Computed values

We ran HSE06 on Ba2Br5 (Ibam, no. 72) (under biaxial strain of -1.5% in the (001) plane) and found that its energy difference ΔE with respect to the unstrained lattice is 2.455 meV atom⁻¹ and its mean biaxial stress (tension positive) is -0.823 GPa.